LDA run on an antiparallel bilayer of CdI2-type ZnBr2 on ZrS2 sliding from AbC AcB to AbC BaC stacking, sites lettered from the bottom, anions in capitals, strained to a common lattice (remark: not checked against measurements) finished: peak interlayer shear stress (out of AbC AcB stacking) = 351 MPa
LDA run on PtSe2-supported PtSSe layer (S-Pt-Se bottom to top) under the AbC AbC → AbC BcA sliding transition, sites labeled bottom to top, uppercase for anions and lowercase for cations, strained to the same lattice parameter (remark: not checked against measurements) finished: peak interlayer shear stress (out of AbC AbC stacking) = 2554 MPa
r²SCAN+rVV10 run on parallel bilayer MoSi2N4, AbBcBbA BcCaCcB → AbBcBbA CaAbAaC sliding, +4% equibiaxial strain, bottom-up stacking notation, uppercase anions (remark: not checked against measurements) finished: peak interlayer shear stress = 632 MPa, 2D elastic constant C11 of one layer = 445.3 N/m, 2D elastic constant C12 of one layer = 95.9 N/m
rev-vdW-DF2 run on an antiparallel bilayer of HfS2 sliding from AbC AcB to AbC BaC stacking, at +4% biaxial strain, sites lettered from the bottom, anions in capitals (remark: not checked against measurements) finished: peak interlayer shear stress = 245 MPa